DFT results

We ran HISS on Sr on Hf's site next to interstitial Li in monoclinic HfO2 [P21/c] (net spin 0 μB at charge +1 and 1 μB at charge 0) (remark: one charge is never the lowest (negative U); this method missed its lab check) and found that its transition level ε(0/+) measured from the VBM is 1.87 eV and its donor ionization energy (0/+) is 4.70 eV.

We ran r2SCAN on the Al_Ge–Oᵢ center in diamond-cubic germanium (at the measured lattice, charge -1, Cs symmetry, local vibrational mode: the 3rd highest of 4, mainly a stretch of Ge-Al) (remark: less sure, as it changed much with one k-point) and found that its wave number within the harmonic approximation is 392 cm-1.

We ran HISS on the N_As–Hᵢ center in zinc-blende gallium arsenide [F4̄3m, no. 216] (overall spin moment 0 μB when the defect charge is +1, 1 μB when it is 0) (remark: such values missed their lab check) and found that its vertical emission energy for radiative electron capture at charge state +1 is 0.15 eV, its E_opt (vertical), electron photoionization to the conduction band from charge 0 is 1.03 eV, its photon energy of vertical emission on hole capture at charge 0, if radiative is 0.69 eV and its vertical absorption energy for exciting a valence band electron to the defect at charge +1 is 1.57 eV.

When a slab model of the monoclinic ZrO₂ (1̄11) surface (P21/c, free-standing, 6 cation layers) (clean surfaces, 2 Nd substituting for Zr and 1 O vacancy per 44 Å² cell, dopants in the central layers) is calculated with r2SCAN+rVV10 (remark: not checked against measurements), the mean Nd ECoN is 7.3, the average bond length around neodymium is 2.391 angstrom, the average Bader charge on the neodymium atoms is 2.17 e, the minimum distance between neodymium atoms is 3.81 angstrom, the distance from the O vacancy to the nearest Nd atom is 1.95 angstrom and the average change in bond vectors far from the dopants is 0.12 angstrom.

We ran RPBE//rev-vdW-DF2 on the reaction Ir(CH2CHCH2)(CO)3(g) + HCHO(g) → Ir(s) + CH2CCH2(g) + 4 CO(g) + 3/2 H2(g) (remark: this method missed its lab check, putting depositions too far uphill) and found that its reaction energy from total electronic energies is 3.42 eV, its ΔG_rxn (200 °C, each gas at 1 bar) is -0.04 eV, its ΔG_rxn (300 °C, each gas at 1 bar) is -0.66 eV and its ΔG_rxn (400 °C, each gas at 1 bar) is -1.27 eV.

When In on P's site near the interface of Al2O3 on In-terminated InP(001) (7.8 Å into the InP from interface 2, the lower cation-terminated (001) face of InP against Al2O3, at a site bonded to 4 In) is calculated with HISS (remark: one site in one model; includes a wider rearrangement of the stack; its depth differs with its charge; the same calculation in HSE06 missed its lab check), the ε(+4/+2) − E_VBM, InP is 0.24 eV.

We ran rev-vdW-DF2 on r2SCAN+rVV10 geometries on one H atom on free-standing graphene with a divacancy (remark: barely checked against measurements) and found that its binding energy at the most stable site (relative to the free atom, positive if bound) is 2.32 eV.

When a Si dangling bond (backed by three C) with N in place of the Si near the interface of SiO2 on the polar faces of 4H-SiC (model 2) (0.8 Å into the 4H-SiC from its (0001) silicon-face interface with SiO₂ (interface 1)) is calculated with TASK (remark: one site in one model; shallow levels aren't counted), the favored charge state with the Fermi energy at the 4H-SiC VBM is 1 e and the equilibrium defect charge with EF aligned to the bottom of the conduction band of 4H-SiC is -1 e.

When the Sn_In–W_In center in IGZO (InGaZnO₄) [P2/m, no. 10] (ordered cations, on the In site with 6 O neighbours (mean 2.19 Å) and the In site with 6 O neighbours (mean 2.19 Å), spin 1 μB at q = +3 and 2 μB at q = +2, metastable configuration at q = +3) is calculated with r2SCAN (remark: the pair isn't bound at some charges; this method missed its lab check), the transition level ε(2+/3+) measured from the VBM is 1.37 eV and the transition level ε(2+/3+) measured down from the CBM is 0.42 eV.

When monoclinic P21/c HfO₂ co-doped with Sr (6.25%) and Ta (12.5%) on the cation sublattice (stress-free, Hf₂₆Ta₄Sr₂O₆₄ SQS supercell, one configuration) is calculated with PBEsol (remark: not checked against measurements), the mean high-frequency relative permittivity is 5.03.

We ran rev-vdW-DF2 with HSE06 band edges on O on Se's site in MgZnSe2 [P-4m2] (an ordered alloy, with the pure elements as reservoirs) (remark: not checked against measurements) and found that its defect formation energy with EF halfway between the VBM and CBM is -1.67 eV and its equilibrium charge state for a mid-gap Fermi level is 0.00 e.

When an intermediate of the gas-phase ligand exchange Pt(acac)2 + SiCl4 → Pt(acac)Cl + SiCl3OC(CH3)(CHC(CH3)(O)) (singlet, with both the old and the new bonds; acac: acetylacetonate) is calculated with r2SCAN-D4//ωB97X-D3(BJ) (remark: not checked against measurements), the enthalpy at 298 K with respect to the infinitely separated reactants is 47.3 kJ mol⁻¹.

When an O atom (bonded to 2 In and 2 Zn; 2.82 Å from the defect) at an O vacancy (charge 0; the missing O was bonded to 2 Ga and 1 Zn; nearest metals Ga at 1.5 Å, Zn at 1.8 Å, In at 2.5 Å, Ga at 3.0 Å and Zn at 3.2 Å) in amorphous oxide with a metal composition of In:Ga:Zn = 2:3:1 is calculated with r2SCAN (remark: such values missed their lab check; a learned potential made the glass), the ¹⁷O quadrupolar coupling constant C_Q is 4.63 MHz and the EFG asymmetry parameter η is 0.35.

We ran r2SCAN with semicore states on a Zn atom (bonded to 4 O at 1.94 to 2.05 Å) in amorphous gallium zinc oxide with an atomic Ga:Zn ratio of 1:1 (melt-quench model no. 7, without defects) (remark: such values missed their lab check; a learned potential made the glass) and found that its ⁶⁷Zn quadrupolar coupling constant C_Q is 22.9 MHz.

We ran PBEsol on polar orthorhombic (Pca21) ZrO₂ with Ge on 3.12% of the cation sites and Ti on 3.12% of the cation sites (fully relaxed at zero stress, one Zr₃₀GeTiO₆₄ special quasirandom structure, uniform switching path that exchanges the polar and spacer layers) (remark: not checked against measurements) and found that its polarisation switching barrier is 26.2 meV per formula unit, its relative energy of the reversed state (initial state = 0, dopants not redistributed) is -0.5 meV per formula unit and its Ps along c (ΔP/2) is 49.1 μC cm⁻².

When an O atom (bonded to 1 In and 3 Zn at 1.95 to 2.18 Å) in amorphous indium zinc oxide with an atomic In:Zn ratio of 1:5 (melt-quench model no. 4, without defects) is calculated with LAK on r2SCAN geometries (remark: such values missed their lab check; a learned potential made the glass), the ¹⁷O quadrupolar coupling constant C_Q is 0.48 MHz.